First-principles data

Calculations on an ordered monolayer of the amine C6H7N (R-NH2 → RNH2*, R = phenyl) on bare monoclinic HfO$_{2}$(-111) substrate (Γ = 4.58 molecules nm⁻², 2/cell) with rev-vdW-DF2 (remark: this kind of calculation missed its lab check; such tilts were far too large; protons moved, so the layer isn't quite the equation's product) yield a mean chain tilt from the substrate normal of 25.5 degrees. Calculations on an ordered monolayer of the thiol C12H10S (R-SH → RS* + ½ H2, R = biphenyl-4-yl) on bare Cu(100) substrate (Γ = 3.94 molecules nm⁻², 2/cell) with rev-vdW-DF2 (remark: this kind of calculation missed its lab check; without the metal adatoms that real thiolates bind; such tilts were far too large) yield a mean chain tilt from the substrate normal of 17.5 degrees. With rev-vdW-DF2, we obtain for an ordered monolayer of the amine C6H7N (R-NH2 → RNH2*, R = phenyl) on bare W(110) (4.72 molecules per nm², 2 per cell) (remark: this kind of calculation missed its lab check; such tilts were far too large) a mean chain tilt from the substrate normal of 34 degrees. With rev-vdW-DF2, we obtain for an ordered monolayer of the thiol C11H22S (R-SH → RS* + ½ H2, R = undec-10-enyl) on bare Mo(110) substrate (Γ = 4.09 molecules nm⁻², 2/cell) (remark: this kind of calculation missed its lab check; such tilts were far too large) a mean chain tilt from the substrate normal of 44.5 degrees.